DFT results

According to GGA-PBEsol, ordered Mg0.5Cd0.5Se(11-20) surface (#156) (6.5 Å thick layer) has an ionization energy of 6.04 eV.
According to GGA-PBE, the (111) surface of diamond cubic Si (Fd-3m) (15.8 Å film, hydrogen-capped) has an ionization energy of 4.75 eV.
At the HSE06 level, a 2D sheet of Sb2Se2Te (#160) (thickness of 2 layers) (remark: doubtful) shows an ionization energy of 5.79 eV.
According to RPBE, t-zirconium(IV) oxide(100) surface (5.4 Å thick layer) has an ionization energy of 4.32 eV.